First-principles data

r2SCAN predicts that Bi3Mg2Nb3O14 (space group R-3m) has an electron band mass of 0.60 mₑ.
r²SCAN + SOC gives AuFe3N (space group Pm-3m) a magnetic polarization J (spin only) of 1.63 T.
r2SCAN predicts that La5NSn3 (space group P63/mcm) has a N(EF) of 0.24 per eV per atom.
r²SCAN+rVV10 predicts that Sb2SrZr (space group R-3m) has a N(EF) of 0.19 per eV per atom.